formula  symmetry  case  theory  remark  result
La2Ni4GeP3  Cmm2  Sb substituting for P (site 3 of 3), 1 in 9  r2SCAN+SOC  doubtful: it includes the strain energy of another functional's geometry  energy of substitution 0.9 eV
Ga2SnTe  I-42d, No. 122  -  HSE06  doubtful: it includes the strain energy of another functional's geometry  formation energy per atom -0.2 eV atom⁻¹
CaPd2P2  P2/m, No. 10  Zr_Ca, 1 in 6  r²SCAN  -  DOS within ~0.4 eV of EF 0.387 states/eV per atom
Gd2S3-type Y2O3  Pnma  (001) surface, 6.4 Å film  r²SCAN  -  E_vac − E_VBM 7.6 eV
YZrBi  I4/mmm, No. 139  -  PBEsol  -  lowest zone-center optical phonon frequency (negative if imaginary) 62.96 cm-1
CdZn2O3  Cc  (010) surface, 5.0 Å film  BEEF-vdW  -  E_vac − E_VBM 5.6 eV
ordered Hf0.5Ti1.5Ga  Pmc21, No. 26  Ti_Ga× (next to 1 Hf and 8 Ti), 24-atom cell, from the pure elements  r²SCAN  -  formation energy E_f 2.0 eV
KNa2YBr3Cl3  P1  -  PBEsol  doubtful  harmonic average of the effective mass of holes over crystal directions 5.608 mₑ
(110)-oriented TaPd2Cu surface  P4/mmm, No. 123  4.0 Å film  rev-vdW-DF2  -  DOS within ~0.2 eV of EF 0.956 states/eV per atom
TeSe2  -  S_Se in a sheet, 1 in 24  r²SCAN  -  EA 5.1 eV
Ga3Al3P2As4  Pm, No. 6  Si_As (site 4 of 4), 1 in 8  rSCAN  -  calculated electronic gap between occupied and empty levels 0.000 eV
RuCoCuAl  F-43m, No. 216  Ni_Ru, 1 in 8  r²SCAN  -  DOS within ~0.4 eV of EF 0.846 states/eV per atom; spin polarisation of the electronic states near the Fermi level -58.85 %; net μ_spin per cell 14.49 Bohr magnetons; maximum atom-resolved spin moment 1.607 Bohr magnetons
PdCu5  Cmmm, No. 65  -  r²SCAN  -  mean atomic volume 12 Å³/atom
GeTe2  C2/c  (001) surface, 11.5 Å film  HSE06  -  calculated smallest valence-to-conduction band gap at the same k-point 1.227 eV
YIr3  C2/m, No. 12  -  PBEsol  -  unit-cell parameter a 9.092 Å; b 5.249 Å; length of lattice vector c 9.191 Å
Cr3C  Pnma  (010) surface, 9.9 Å film  r²SCAN  -  ⟨dNN⟩ 1.996 Å; film thickness measured between the outermost atomic centers 8.649 Å; smallest interatomic separation 1.935 Å
Sc3CAs  Cmcm, No. 63  v_As×, 30-atom cell  r²SCAN  -  average outward displacement of the defect's nearest neighbors 0.023 Å; max. displacement of host atoms 0.114 Å
PtPdSi  Amm2  (010) surface, 9.3 Å film  r²SCAN  -  DOS within ~0.2 eV of EF 0.264 states/eV per atom
(110)-oriented HfRhCuZn surface  F-43m, No. 216  6.6 Å film  PBEsol  -  calculated band-gap energy 0.0 eV
SrMg9Y2  C2/m, No. 12  Ca_Mg (site 2 of 3), 1 in 27  optPBE-vdW  -  DOS within ~0.4 eV of EF 0.856 states/eV per atom
Mo2S2SeTe  -  freestanding sheet  TASK  doubtful  EA 3.6 eV
(10-10)-oriented Hf3Pt2NiAl3 surface  P-62m, No. 189  6.1 Å film  HSE06  -  calculated band-gap energy 0.0 eV
Ba2Ag3GaAl4  P-4m2, No. 115  Cu_Ag (5-fold site), 16.7% Cu  r²SCAN  doubtful: the cells may differ in a second way, such as a distortion that only some of them made, so their differences needn't come from the stated change  length of lattice vector c 11.16 Å; relative change in volume per atom -0.474 %
Hf2VTe6  C2/m, No. 12  -  r²SCAN  doubtful: it includes the strain energy of another functional's geometry  formation energy per atom -0.8 eV atom⁻¹